Calculated properties

Calculations on the WAl3 (20-3) surface (C2/m) with r2SCAN yield a work function Φ of 3.85 eV. With r2SCAN, we obtain for Bi2(SO3)(SO4)2 (Cc) an energy gain upon hole self-trapping of 1.49 eV and a hole polaron level above the VBM of 3.17 eV. Calculations on Ta2NbW5Os (C2/m) with r2SCAN yield an enthalpy of formation of -0.16 eV per atom. Calculations on Th5N6H2 (R-3m) with HSE06 yield a calculated direct gap E_g^dir of 2.85 eV and a bandgap calculated with spin–orbit coupling (SOC) of 2.55 eV. Calculations on the (001) surface of Ti2Ge3Si (Pmma) with r2SCAN yield a specific surface energy of 1.21 J/m2. With r2SCAN, we obtain for Sr2PtGe3 (Pmm2) a bulk elastic modulus of 61 GPa. With r2SCAN, we obtain for Ba13Hg2Te13 (I4/mmm) an optical dielectric constant calculated with r2SCAN of 5.84. Calculations on YSnSb4Te4 (R-3m) with r2SCAN yield an enthalpy of formation of -0.48 eV per atom. Calculations on HfSn2O6 (P42/mnm) with r2SCAN yield a V/N of 12.3 Å³/atom. With r2SCAN, we obtain for Ti2Pt2AlSb (P-4m2) a bulk elastic modulus of 153 GPa. Calculations on Rb3SbTe3 (P213) with r2SCAN+rVV10 yield an enthalpy of formation of -0.94 eV per atom. Calculations on the VRu2Ir2 (021) surface (C2/c) with r2SCAN yield a work function Φ of 4.97 eV.